DFT results

Compound & Case & Theory & Remark & Result \\
\hline
adsorbed Al(C$_{2}$H$_{5}$)$_{3}$ on Al-terminated RuAl(100) & - & r2SCAN+rVV10//rev-vdW-DF2 & the same calculation in rev-vdW-DF2 missed its lab check & energy of adsorption (negative = exothermic) -1.89 eV; reaction energy of formation from solid aluminum, gaseous CH$_{4}$ and gaseous H$_{2}$ 2.99 eV \\
ClF3 adsorbed on α-cristobalite SiO2(101) with 4.9 Si-CH3 per nm² & coverage 0.61 per nm², intact & HSE06-D3//r2SCAN+rVV10 & not checked against measurements; at best metastable, as a reacted form is lower in r2SCAN+rVV10 & adsorption energy, defined as E(adsorbate/surface) − E(surface) − E(free adsorbate) -0.29 eV \\
TiCl$_{4}$ on the 2×1 reconstructed Ge(100) surface terminated by one Cl per dimer atom & coverage 0.78 per nm², intact & ωB97M-V//r2SCAN+rVV10 & not checked against measurements & adsorption energy, defined as E(adsorbate/surface) − E(surface) − E(free adsorbate) -0.33 eV \\
NO(ads) on Si-terminated WSi$_{2}$(112), tetragonal phase & - & r2SCAN+rVV10//rev-vdW-DF2 & the same calculation in rev-vdW-DF2 missed its lab check; the surface itself rearranges & energy of adsorption (negative = exothermic) -2.72 eV; formation energy relative to NH$_{3}$(g), H$_{2}$O(g) and H$_{2}$(g) 1.74 eV \\